Computed values

compound  space group  theory  remark  energy of formation [eV per atom]
NaLiRu2O6  C2, No. 5  revTPSS  doubtful: it includes the strain energy of another functional's geometry  -1.14